NiWB (Pnma, no. 62) / PBEsol / bulk elastic modulus 338 GPa
InBiSrBaSeS4 (Cmc2_1, no. 36), (010)-oriented surface / r2SCAN+rVV10 / E_surf 0.56 J m-2
Be2MgF6 (C2, no. 5) / r2SCAN / crystal density 2.26 g cm⁻³ / formation energy with respect to competing phases 65 meV per atom / cohesive energy 5.17 eV/atom
Pd7Nb3Te2 (Immm, no. 71), (001)-oriented surface / RPBE / adsorption energy of atomic hydrogen at the GGA-RPBE level -0.03 eV
Y2BaO4 (P2/m, no. 10) / r2SCAN / ΔE_f -3.44 eV/atom
Ca3NaGeSe3 (I-43m, no. 217) / r2SCAN / bulk elastic modulus 40 GPa
rock-salt BaO / PBE0 / magnetization M 0.00 μ_B/atom
BePt (P4/mmm, no. 123), (201)-oriented surface / r2SCAN / E_surf 1.88 J m-2
Ti3Sc2RbN6 (P3m1, no. 156) / r2SCAN / ΔE_f -1.71 eV/atom
Zr3Th2CsN6 (P-3m1, no. 164) / r2SCAN+rVV10 / ΔE_f -1.64 eV/atom
AsP2 (Cmc21) / HSE06 / calculated band gap 1.24 eV
AgAlSnSe4 (I-4) / r2SCAN / volume per atom 27.3 Å3/atom